{"formula": "Y2GeSiO7", "sg": "#8", "case": "neutral silicon on the germanium site (Si(Ge)), 55-atom supercell, referenced to the pure elements", "xc": "AM05", "remark": "doubtful: it includes the strain energy of another functional's geometry", "defect formation energy [eV]": -3.8}
{"formula": "Pb3S2Se", "sg": "#2", "case": "neutral selenium on the lead site (Se(Pb)) (next to 5 S and 1 Se), 36-atom supercell, referenced to the pure elements", "xc": "DFT-LDA", "remark": "doubtful: it includes the strain energy of another functional's geometry", "defect formation energy [eV]": 2.4}